Computed values

We ran r2SCAN+rVV10 on a bilayer of GaSe-type GaInSe2 (Se-Ga-In-Se from the bottom) on SnSe2 in AbC AbbA stacking (stacking sequence read from the bottom up, capital letters denote anions, lattice-matched by strain) (remark: not checked against measurements) and found that its interlayer separation measured between the facing planes of atoms is 3.154 angstrom, its electrostatic potential jump from the vacuum below to the vacuum above is -213.5 mV, its rigid-layer shear (C) mode frequency is 14.7 cm^-1, its rigid-layer compressional mode frequency is 24.2 cm^-1 and its 2D electron density lost by the bottom layer to the top layer is -2.07 ×10¹² cm⁻².

When a heterobilayer of HfSSe over ZrS2, stacked AbC AcB, with atomic planes Se, Hf, S from the bottom up in the upper layer (stacking sequence read from the bottom up, capital letters denote anions, lattice-matched by strain) is calculated with optB86b-vdW (remark: not checked against measurements; sensitive to the choice of valence shells), the interlayer separation measured between the facing planes of atoms is 3.050 angstrom.